Computed values

crystal; system; functional; length of the new C-C bond in the product [Å]; length of the new H-C bond in the product [Å]
otherwise H-covered 4H-SiC(0001) with bilayer steps; reaction C3H8(g) → CH(CH3)2* + H* (dissociative adsorption) at two neighbouring atoms of a step's edge (bare C and bare C), 2.62 nm² cell; r²SCAN+rVV10; 1.66; 1.09